First-principles data

We ran optB88-vdW on MgZnIn in F-43m and found that its electronic density of states near the Fermi level (within about 0.4 eV) is 0.354 states/eV per atom.
When Sr4AgAu3P2Sb2 in Imm2 is calculated with DFT-HSE06, the electronic density of states near the Fermi level (within about 0.4 eV) is 0.066 states/eV per atom and the E_mix (ref. Sr2Ag2PSb and Sr2Au2PSb, both P-6m2) is 6.697 meV per atom.